DFT results

Task: estimate the r2SCAN result for tetragonal Cr1 Nb4 W1 (P4/mmm, no. 123).
Answer: lowest ω_opt(Γ) (< 0 if imaginary) 37.52 cm^-1

Task: estimate the GW (G₀W₀@HSE06) result for chalcopyrite ZnSnAs2 (I-42d, no. 122).
Answer: computed minimum direct band gap 0.775 eV
Experiment gives it a band gap of 0.7 eV.